DFT results

We ran the learned potential PET-MAD, at its own relaxed structure and not DFT's on K3Te7 in No. 65 and found that its relaxed volume (MLIP only) is 39.65 Å³/atom, its MLIP formation energy of the MLIP-relaxed structure is -0.656 eV/atom and its ML-potential energy above competing phases at the potential's own optimised structure is 39 meV/atom.

When Cs2Ni3Tl2Sn5 in No. 191 is calculated with a learned potential, which relaxed it where DFT didn't, the relaxed volume (MLIP only) is 29.37 Å³/atom, the MLIP formation energy of the MLIP-relaxed structure is -0.216 eV/atom and the ML-potential energy above competing phases at the potential's own optimised structure is 69 meV/atom.

When NaYSn in No. 62 is calculated with a learned potential, which relaxed it where DFT didn't, the relaxed volume (MLIP only) is 28.13 Å³/atom.

When CdVAsO6 in No. 8 is calculated with a learned potential, which relaxed it where DFT didn't, the relaxed volume (MLIP only) is 13.05 Å³/atom, the MLIP formation energy of the MLIP-relaxed structure is -1.794 eV/atom and the ML-potential energy above competing phases at the potential's own optimised structure is 72 meV/atom.

When KCuFe2O4 in No. 4 is calculated with a learned potential, which relaxed it where DFT didn't, the relaxed volume (MLIP only) is 15.56 Å³/atom, the MLIP formation energy of the MLIP-relaxed structure is -1.489 eV/atom and the ML-potential energy above competing phases at the potential's own optimised structure is 75 meV/atom.

We ran a learned potential, which relaxed it where DFT didn't on BeB2O4 in C2/c and found that its relaxed volume (MLIP only) is 9.19 Å³/atom, its MLIP formation energy of the MLIP-relaxed structure is -2.801 eV/atom and its ML-potential energy above competing phases at the potential's own optimised structure is 29 meV/atom.

We ran a learned potential, which relaxed it where DFT didn't on BaCrSe3 in No. 14 and found that its relaxed volume (MLIP only) is 26.97 Å³/atom, its MLIP formation energy of the MLIP-relaxed structure is -1.300 eV/atom and its ML-potential energy above competing phases at the potential's own optimised structure is 28 meV/atom.

We ran a learned potential, which relaxed it where DFT didn't on CsCu3Se2 in No. 15 and found that its relaxed volume (MLIP only) is 29.41 Å³/atom, its MLIP formation energy of the MLIP-relaxed structure is -0.517 eV/atom and its ML-potential energy above competing phases at the potential's own optimised structure is 76 meV/atom.

We ran a learned potential, which relaxed it where DFT didn't on Sc16Ge6Si7 in P-4 and found that its relaxed volume (MLIP only) is 19.42 Å³/atom, its MLIP formation energy of the MLIP-relaxed structure is -0.697 eV/atom and its ML-potential energy above competing phases at the potential's own optimised structure is 157 meV/atom.

When Li3ZrBi2 in No. 122 is calculated with the learned potential PET-MAD, at its own relaxed structure and not DFT's, the relaxed volume (MLIP only) is 21.83 Å³/atom, the MLIP formation energy of the MLIP-relaxed structure is -0.336 eV/atom and the ML-potential energy above competing phases at the potential's own optimised structure is 246 meV/atom.

We ran a learned potential, which relaxed it where DFT didn't on La4Pd9Ge in No. 38 and found that its relaxed volume (MLIP only) is 19.47 Å³/atom, its MLIP formation energy of the MLIP-relaxed structure is -0.775 eV/atom and its ML-potential energy above competing phases at the potential's own optimised structure is 112 meV/atom.

When ScB2CO6 in P-1 is calculated with a learned potential, which relaxed it where DFT didn't, the relaxed volume (MLIP only) is 11.44 Å³/atom, the MLIP formation energy of the MLIP-relaxed structure is -2.624 eV/atom and the ML-potential energy above competing phases at the potential's own optimised structure is 96 meV/atom.

When CsPbVO4 in No. 2 is calculated with a learned potential, which relaxed it where DFT didn't, the relaxed volume (MLIP only) is 18.74 Å³/atom, the MLIP formation energy of the MLIP-relaxed structure is -2.080 eV/atom and the ML-potential energy above competing phases at the potential's own optimised structure is 27 meV/atom.

We ran the learned potential PET-MAD, at its own relaxed structure and not DFT's on CaCuAc2O6 in No. 14 and found that its relaxed volume (MLIP only) is 13.78 Å³/atom, its MLIP formation energy of the MLIP-relaxed structure is -2.609 eV/atom and its ML-potential energy above competing phases at the potential's own optimised structure is 114 meV/atom.

When Gd6PdZn2 in Immm is calculated with a learned potential, which relaxed it where DFT didn't, the relaxed volume (MLIP only) is 26.14 Å³/atom, the MLIP formation energy of the MLIP-relaxed structure is -0.301 eV/atom and the ML-potential energy above competing phases at the potential's own optimised structure is 49 meV/atom.

When Cs2Rh3Nb3Te12 in No. 6 is calculated with a learned potential, which relaxed it where DFT didn't, the relaxed volume (MLIP only) is 33.41 Å³/atom, the MLIP formation energy of the MLIP-relaxed structure is -0.627 eV/atom and the ML-potential energy above competing phases at the potential's own optimised structure is 29 meV/atom.

We ran the learned potential PET-MAD, at its own relaxed structure and not DFT's on S2Cl4O3 in P1 and found that its relaxed volume (MLIP only) is 23.02 Å³/atom, its MLIP formation energy of the MLIP-relaxed structure is -0.670 eV/atom and its ML-potential energy above competing phases at the potential's own optimised structure is 75 meV/atom.

When SrH3BO4 in No. 146 is calculated with a learned potential, which relaxed it where DFT didn't, the relaxed volume (MLIP only) is 9.24 Å³/atom, the MLIP formation energy of the MLIP-relaxed structure is -2.089 eV/atom and the ML-potential energy above competing phases at the potential's own optimised structure is 64 meV/atom.

We ran a learned potential, which relaxed it where DFT didn't on AlAsTe3 in No. 11 and found that its relaxed volume (MLIP only) is 30.88 Å³/atom, its MLIP formation energy of the MLIP-relaxed structure is -0.241 eV/atom and its ML-potential energy above competing phases at the potential's own optimised structure is 50 meV/atom.

We ran a learned potential, which relaxed it where DFT didn't on CuNiSO5 in C2/c and found that its relaxed volume (MLIP only) is 10.68 Å³/atom, its MLIP formation energy of the MLIP-relaxed structure is -1.297 eV/atom and its ML-potential energy above competing phases at the potential's own optimised structure is 56 meV/atom.

When Cs4Rb2Os2O11 in No. 38 is calculated with the learned potential PET-MAD, at its own relaxed structure and not DFT's, the relaxed volume (MLIP only) is 20.36 Å³/atom, the MLIP formation energy of the MLIP-relaxed structure is -1.538 eV/atom and the ML-potential energy above competing phases at the potential's own optimised structure is -57 meV/atom.

We ran a learned potential, which relaxed it where DFT didn't on Rb2PtAs2 in Cmcm and found that its relaxed volume (MLIP only) is 31.70 Å³/atom, its MLIP formation energy of the MLIP-relaxed structure is -0.515 eV/atom and its ML-potential energy above competing phases at the potential's own optimised structure is 7 meV/atom.

We ran a learned potential, which relaxed it where DFT didn't on B7Se2 in C2/m and found that its relaxed volume (MLIP only) is 10.84 Å³/atom, its MLIP formation energy of the MLIP-relaxed structure is -0.055 eV/atom and its ML-potential energy above competing phases at the potential's own optimised structure is 85 meV/atom.

When YO2H in Pca21 is calculated with a learned potential, which relaxed it where DFT didn't, the relaxed volume (MLIP only) is 10.60 Å³/atom, the MLIP formation energy of the MLIP-relaxed structure is -2.948 eV/atom and the ML-potential energy above competing phases at the potential's own optimised structure is 18 meV/atom.

When Li8Bi2O7 in No. 12 is calculated with a learned potential, which relaxed it where DFT didn't, the relaxed volume (MLIP only) is 11.71 Å³/atom, the MLIP formation energy of the MLIP-relaxed structure is -1.804 eV/atom and the ML-potential energy above competing phases at the potential's own optimised structure is 67 meV/atom.

When Pt3Bi2S2 in No. 166 is calculated with the learned potential PET-MAD, at its own relaxed structure and not DFT's, the relaxed volume (MLIP only) is 21.69 Å³/atom, the MLIP formation energy of the MLIP-relaxed structure is -0.255 eV/atom and the ML-potential energy above competing phases at the potential's own optimised structure is 170 meV/atom.

We ran a learned potential, which relaxed it where DFT didn't on Na2NiN in No. 164 and found that its relaxed volume (MLIP only) is 15.53 Å³/atom, its MLIP formation energy of the MLIP-relaxed structure is -0.096 eV/atom and its ML-potential energy above competing phases at the potential's own optimised structure is 14 meV/atom.

When GaOF in No. 59 is calculated with the learned potential PET-MAD, at its own relaxed structure and not DFT's, the relaxed volume (MLIP only) is 11.06 Å³/atom, the MLIP formation energy of the MLIP-relaxed structure is -2.394 eV/atom and the ML-potential energy above competing phases at the potential's own optimised structure is 60 meV/atom.

We ran a learned potential, which relaxed it where DFT didn't on K3LaTe6 in No. 167 and found that its relaxed volume (MLIP only) is 38.35 Å³/atom, its MLIP formation energy of the MLIP-relaxed structure is -0.976 eV/atom and its ML-potential energy above competing phases at the potential's own optimised structure is 126 meV/atom.

When Li2WS4 in No. 82 is calculated with a learned potential, which relaxed it where DFT didn't, the relaxed volume (MLIP only) is 22.19 Å³/atom, the MLIP formation energy of the MLIP-relaxed structure is -0.876 eV/atom and the ML-potential energy above competing phases at the potential's own optimised structure is 173 meV/atom.

When NaVSiO4 in No. 36 is calculated with the learned potential PET-OMATPES, at its own relaxed structure and not DFT's, the relaxed volume (MLIP only) is 9.21 Å³/atom, the MLIP formation energy of the MLIP-relaxed structure is -2.481 eV/atom and the ML-potential energy above competing phases at the potential's own optimised structure is 208 meV/atom.

When Cs4CrP2Br2 in No. 12 is calculated with a learned potential, which relaxed it where DFT didn't, the relaxed volume (MLIP only) is 38.62 Å³/atom, the MLIP formation energy of the MLIP-relaxed structure is -1.096 eV/atom and the ML-potential energy above competing phases at the potential's own optimised structure is 61 meV/atom.